Simulation summary

Within PBEsol ΔSCF on r²SCAN+rVV10 geometries, a C atom (in C2H6Al; bonded to 3 H and Al; one of 2 alike) of the adsorbed product of the step O-H* + AlMe3 → O-AlMe2* + CH4 on dehydrated a-SiO₂ surface carrying free OH groups (1.4 per nm²) alongside strained, exposed Si atoms (adsorbate coverage of 0.69 per nm²) (remark: not checked against measurements; one small patch, and a learned potential made the glass; the surface is metastable, as it has a lower form; the product may have lower forms) is found to have a core-level C 1s binding-energy shift (relative to C bonded to 3 H and Al in gaseous AlMe3) of -0.82 eV.
A C atom (bonded to H and 2 C) of intact adsorbed acetylacetone (enol) on hydroxylated α-Al2O3(0001), with 5.1 terminal OH and 5.1 bridging OH per nm² (coverage 0.73 per nm²) was studied in PBEsol ΔSCF on r²SCAN+rVV10 geometries (remark: not checked against measurements; a bond of the surface opens), where its core-level C 1s binding-energy shift (relative to C bonded to H and 2 C in gaseous Hacac) equals 0.63 eV.
A C atom (bonded to O and Mo, and to N of the surface; one of 2 alike) of intact adsorbed Mo(CO)6 on clean β-Si₃N₄(0001) slab (adsorbate coverage of 0.67 per nm²) was studied in r²SCAN ΔSCF on r²SCAN+rVV10 geometries (remark: not checked against measurements; the surface is metastable, as it has a lower form; at best metastable, as a reacted form is lower; less sure, as electrons probably drifted into a level that the hole pulls down), where its core-level C 1s binding-energy shift (relative to C bonded to O and Mo in gaseous hexacarbonylmolybdenum) equals -0.94 eV and its final-state (screening) part of the C 1s shift (relative to C bonded to O and Mo in gaseous hexacarbonylmolybdenum) equals -1.71 eV.
Within HSE06 ΔSCF on r²SCAN+rVV10 geometries, a C atom (in C3H9Si; bonded to 3 H and Si; C-Si 1.85 Å; one of 2 alike) of reacted SiMe3Cl (split into C3H9Si (on O) and Cl (on Hf)) on bare amorphous HfO2 (coverage 0.84 per nm²) (remark: not checked against measurements; one small patch, and a learned potential made the glass; other products may be lower) is found to have a core-level C 1s binding-energy shift (relative to C bonded to 3 H and Si in gaseous SiMe3Cl) of -1.14 eV.
A C atom (bonded to 1 H at 1.09 Å and 3 Si at 1.99 to 2.01 Å; 3.7 Å from the defect's centre; 0.5 Å into the amorphous SiO2 from the interface at the Si face (0001) of 4H-SiC) at an O vacancy (charge 0; 2.7 Å into the amorphous SiO2 from the interface at the Si face (0001) of 4H-SiC) in a stack of SiO₂ on the basal planes of 4H-SiC was studied in r²SCAN ΔSCF on HSE06 geometries (remark: atoms' shifts narrowly missed their lab check; one small model of the interface; includes this model's interface dipole), where its core-level C 1s binding-energy shift (relative to the mean line inside the 4H-SiC without the defect) equals 0.46 eV.
A C atom (in C6H18HfN3; bonded to 3 H and N; one of 6 alike) of the adsorbed product of the step Hf(NMe2)4 → Hf(NMe2)3* + NMe2* on bare m-ZrO₂(1̄11) surface (adsorbate coverage of 0.75 per nm²) was studied in HSE06 ΔSCF on r²SCAN+rVV10 geometries (remark: not checked against measurements; the product may have lower forms), where its core-level C 1s binding-energy shift (relative to C bonded to 3 H and N in gaseous Hf(NMe2)4, a mean over 8 such atoms) equals -0.14 eV.